Formula	Symmetry	Functional	Calculated smallest vertical QP gap minus fundamental QP gap (G₀W₀ without e–h interaction) [eV]
B3 BeSe	-	G0W0 from r²SCAN	1.79
Ca₄CoHf₅Ti₅TaO₂₈	P1	G0W0 from r²SCAN	0.02
GeNbCl₅F₃	P-1	G0W0 from r²SCAN	0.00
GeTe₂Se₂S₆O₁₈F₆	P-1	G0W0 from r²SCAN	0.00
BaBe(CN₂)₂	Pnma	G0W0 from r²SCAN	0.02
BeScAlTiO₆	Pna2₁	G0W0 from r²SCAN	0.00
CaTi2O5	Cmcm	G0W0 from r²SCAN	0.07
wurtzite GaN	-	G0W0 from r²SCAN	0.00